DFT results

r²SCAN gives Ba<sub>6</sub>SSe<sub>3</sub>Te<sub>2</sub> (space group C2/m) a mean electronic relative permittivity of 4.919 and a long-wavelength refractive index (mean over directions) of 2.218.
r²SCAN predicts that CaPb<sub>2</sub>SnTe<sub>4</sub> (space group P4/mmm) (under biaxial strain of +2.4% in the (001) plane) (remark: doubtful) has a mean electronic relative permittivity of 18.53 and a long-wavelength refractive index (mean over directions) of 4.305.
r²SCAN gives CsRb<sub>2</sub>InBr<sub>3</sub>Cl (space group Pm) (under biaxial strain of +0.8% in the (001) plane) a mean electronic relative permittivity of 2.831 and a long-wavelength refractive index (mean over directions) of 1.683.
GGA-PBEsol predicts that Na<sub>2</sub>BeS<sub>2</sub> (space group Ibam) has a mean electronic relative permittivity of 4.073 and a long-wavelength refractive index (mean over directions) of 2.018.
r²SCAN+D3(BJ) gives trigonal AlInWO6 (space group P312) (+2% (10-10) biaxial strain) a mean electronic relative permittivity of 5.309 and a long-wavelength refractive index (mean over directions) of 2.304.
r²SCAN+D3(BJ)-ATM predicts that ScGaZnO<sub>4</sub> (space group R3m) ((0001)-plane biaxial strain: +1.5%, cell clamped out of plane) has a mean electronic relative permittivity of 4.079, a long-wavelength refractive index (mean over directions) of 2.019 and a birefringence (extraordinary less ordinary index) of -0.030.
GGA-PBEsol predicts that K<sub>3</sub>RbGe<sub>2</sub>As<sub>4</sub> (space group Cm) (+2% uniaxial strain parallel to [100]) (remark: doubtful) has a mean electronic relative permittivity of 7.175 and a long-wavelength refractive index (mean over directions) of 2.679.
EV93 predicts that HfTi<sub>2</sub>SnC<sub>4</sub> (space group P3m1) (remark: doubtful) has a mean electronic relative permittivity of 14.67 and a long-wavelength refractive index (mean over directions) of 3.830.